Simulation summary

Q: What does r²SCAN give for KNaEuTaO5 (space group P4/nmm) (at 300 K)?
A: The wavenumber below which vibrational modes carry 50% of the heat current is 45 cm-1 and the wavenumber below which vibrational modes carry 90% of the heat current is 226 cm-1.

Task: estimate the r²SCAN result for Pb2VO2F5 (space group #2).
Answer: mean phonon frequency ⟨ω⟩ for Pb atoms 74 cm-1, mean phonon frequency ⟨ω⟩ for V atoms 379 cm-1, mean phonon frequency ⟨ω⟩ for O atoms 416 cm-1 and mean phonon frequency ⟨ω⟩ for F atoms 256 cm-1

Task: estimate the GGA-PBEsol result for YbCo2 (space group Fd-3m).
Answer: minority-spin electron-phonon coupling constant λ 0.75 and transport e-ph coupling strength of minority-spin electrons 0.72

Q: What does r²SCAN+rVV10 give for VW3Se8 (space group #187) (at T = 300 K)?
A: The size of cubic forces relative to harmonic forces in per cent for classical thermal motion is 13, the percentage contribution of four-phonon processes to the scattering of heat-carrying phonons is 2 and the percentage contribution of tunneling to thermal conductivity is 0.00.

Task: estimate the r²SCAN result for Zr2O(AsO4)2 (space group Cmce) (at 300 K).
Answer: size of cubic forces relative to harmonic forces in per cent for classical thermal motion 14, percentage contribution of four-phonon processes to the scattering of heat-carrying phonons 23 and percentage contribution of tunneling to thermal conductivity 20

Task: estimate the r²SCAN+rVV10 result for LaAgMgTe3 (space group #11) (at T = 300 K).
Answer: κ_lat 0.91 W/m·K, lattice thermal conductivity κ_l in the absence of isotopic disorder 0.91 W/m·K, κ_ph with boundary scattering for 100 nm grains 0.72 W/m·K, lattice thermal diffusivity 0.64 mm²/s, isochoric heat capacity per unit volume 1.41 MJ/(m³ K) and heat-capacity-weighted phonon–phonon linewidth in per cent of frequency 4.6

Q: What does r²SCAN give for BaSiTeO6 (space group #163) (at T = 300 K)?
A: The wavenumber below which vibrational modes carry 50% of the heat current is 79 cm-1 and the wavenumber below which vibrational modes carry 90% of the heat current is 214 cm-1.

Q: What does r²SCAN give for gamma-TeO2 (space group #19) (at T = 600 K)?
A: The wavenumber below which vibrational modes carry 50% of the heat current is 39 cm-1 and the wavenumber below which vibrational modes carry 90% of the heat current is 279 cm-1.

Task: estimate the HSE06 result for Mg3BN3 (space group #123).
Answer: clamped-ion dielectric permittivity ε(∞) 4.37, optical refractive index 2.09, double refraction 0.199, reflectivity below the band gap 0.124 and optical polarizability 9.42 Å³ per formula unit

Task: estimate the r²SCAN+rVV10 result for Mg(AsF6)2 (space group #2).
Answer: average on-site harmonic force constant for magnesium 167 N/m, average on-site harmonic force constant for arsenic 839 N/m and average on-site harmonic force constant for fluorine 199 N/m

Task: estimate the r²SCAN+rVV10 result for GeAsP (space group #5) (at T = 600 K).
Answer: upper cut-off frequency enclosing 50% of the integrated spectral thermal conductivity κ(ω) for 100 nm grains 52 cm-1 and upper cut-off frequency enclosing 90% of the integrated spectral thermal conductivity κ(ω) for 100 nm grains 106 cm-1

Q: What does r²SCAN give for CuZnPdO4 (space group #74) (at T = 600 K)?
A: The upper cut-off frequency enclosing 50% of the integrated spectral thermal conductivity κ(ω) for 100 nm grains is 84 cm-1 and the upper cut-off frequency enclosing 90% of the integrated spectral thermal conductivity κ(ω) for 100 nm grains is 258 cm-1.

Q: What does r²SCAN give for Sr2MgAsP (space group #36)?
A: The index of refraction for a-polarized light is 2.682, the n (E ∥ b) is 2.639 and the n_c is 2.703.

Task: estimate the r²SCAN+rVV10 and r²SCAN result for TiP2S6 (space group #146).
Answer: elastic stiffness constant C15 2.4 GPa

Q: What does HSE06+SOC give for p-type conduction in BeGeN2 (space group #33)?
A: The maximum PF/τ at 300 K with a Seebeck coefficient of at least 100 μV/K in magnitude is 13 ×10¹⁰ W/(m K² s).

Task: estimate the r²SCAN result for LuTa7O19 (space group #188) (at T = 300 K).
Answer: size of cubic forces relative to harmonic forces in per cent for classical thermal motion 12, percentage contribution of four-phonon processes to the scattering of heat-carrying phonons 17 and percentage contribution of tunneling to thermal conductivity 45